Simulation summary

| formula | system | functional | remark | initial-state O 1s binding-energy shift (relative to its element's mean in the defect-free film) [eV] | initial-state O 1s binding-energy shift (relative to the same atom without the defect) [eV] |
|---|---|---|---|---|---|
| amorphous InGaZnO4 | O atom (bonded to 2 In and 1 Ga; 3.48 Å from the defect) at an O vacancy holding one H (charge +1; as H on metal; the missing O was bonded to 3 In and 1 Zn; nearest metals Zn at 1.9 Å, In at 2.0 Å, In at 2.4 Å, In at 2.4 Å and Ga at 3.5 Å) | r2SCAN meta-GGA | not checked against measurements; a learned potential made the glass; without the cell's charged background, about 0.2 eV higher per unit of positive charge; with the core hole its sign may differ | 0.07 | 0.17 |